- gas-phase reaction e + Fe(PF3) → PF3⁺ + Fe + 2e: ωB97M-V//ωB97X-D3(BJ) (remark: not checked against measurements; a ground state's spin is unsure) thermochemical threshold energy at 0 K 11.17 eV
- gas-phase dissociative ionization e⁻ + Rh(MeCp)2 → Rh(MeCp) + MeCp⁺ + 2 e⁻: r2SCAN-D4//ωB97X-D3(BJ) (remark: not checked against measurements; a ground state's spin is unsure) thermochemical threshold energy at 0 K 11.69 eV
- dipolar dissociation (DD) channel e⁻ + Os(OH)2 → [OH]⁻ + [Os(OH)]⁺ + e⁻ (gas phase): B2GP-PLYP-D3(BJ)//ωB97X-D3(BJ) (remark: not checked against measurements; a ground state's spin is unsure) thermochemical threshold energy at 0 K 10.95 eV
- gas-phase ion-pair formation e⁻ + BHMeCl → BHCl⁺ + CH3⁻ + e⁻: B2GP-PLYP-D3(BJ)//ωB97X-D3(BJ) (remark: not checked against measurements) thermochemical threshold energy at 0 K 12.00 eV
- the gas-phase dissociative ionization e⁻ + IrCp(py) → IrCp + pyridine⁺ + 2 e⁻, py: pyridine: PBE0-D3(BJ)//ωB97X-D3(BJ) (remark: not checked against measurements) thermochemical threshold energy at 0 K 12.56 eV
- gas-phase ion-pair formation e⁻ + Re(O)Me → ReMe⁺ + O⁻ + e⁻: CCSD(T)//ωB97X-D3(BJ) (remark: not checked against measurements; some of this molecule's thresholds have a large triples correction; includes a large, rough spin-orbit shift) thermochemical threshold energy at 0 K 12.14 eV
- gas-phase dissociative ionization e⁻ + GeF4(thf) → GeF4 + THF⁺ + 2 e⁻, thf: tetrahydrofuran: ωB97M-V//ωB97X-D3(BJ) (remark: not checked against measurements) thermochemical threshold energy at 0 K 9.85 eV
- electron-attachment-induced fragmentation of vapor-phase SeO2Br into SeO2⁻ and neutral Br: r2SCAN-D4//ωB97X-D3(BJ) (remark: not checked against measurements) thermochemical threshold energy at 0 K -1.38 eV
- gas-phase dissociative ionization e⁻ + C6H5F → Ph⁺ + F + 2 e⁻, parent molecule: fluorobenzene: PBE0-D3(BJ)//ωB97X-D3(BJ) thermochemical threshold energy at 0 K 13.62 eV
- gas-phase dissociative ionization e⁻ + CoMe → Co⁺ + CH3 + 2 e⁻: ωB97M-V//ωB97X-D3(BJ) (remark: not checked against measurements; the double hybrid and the other functionals disagree) thermochemical threshold energy at 0 K 9.86 eV
- the gas-phase dissociative electron attachment e⁻ + BClBr2 → BBr2⁻ + Cl: r2SCAN-D4//ωB97X-D3(BJ) (remark: not checked against measurements) thermochemical threshold energy at 0 K 3.50 eV
- gas-phase EI fragmentation CHF2CHF2 + e⁻ → [CHF2CHF]⁺ + F + 2e⁻, parent molecule: 1,1,2,2-tetrafluoroethane: PBE0-D3(BJ)//ωB97X-D3(BJ) thermochemical threshold energy at 0 K 14.27 eV
- gas-phase dissociative electron attachment e⁻ + Zr(NEt2)2 → Zr(NEt2)⁻ + NEt2: B2GP-PLYP-D3(BJ)//ωB97X-D3(BJ) (remark: not checked against measurements; a ground state's spin is unsure; spin-contaminated; an electronic state is unsure) thermochemical threshold energy at 0 K 3.58 eV
- the gas-phase dissociative ionization e⁻ + GaCl(NEt2) → Ga(NEt2) + Cl⁺ + 2 e⁻: PBE0-D3(BJ)//ωB97X-D3(BJ) (remark: not checked against measurements) thermochemical threshold energy at 0 K 15.52 eV
- the gas-phase dissociative ionization e⁻ + RuF3(NH2) → RuF2(NH2)⁺ + F + 2 e⁻: PBE0-D3(BJ)//ωB97X-D3(BJ) (remark: not checked against measurements; a ground state's spin is unsure) thermochemical threshold energy at 0 K 12.30 eV
- dipolar dissociation (DD) channel e⁻ + RuO3 → O⁻ + [RuO2]⁺ + e⁻ (gas phase): ωB97M-V//ωB97X-D3(BJ) (remark: not checked against measurements; unsure, as CCSD(T) disagrees) thermochemical threshold energy at 0 K 12.48 eV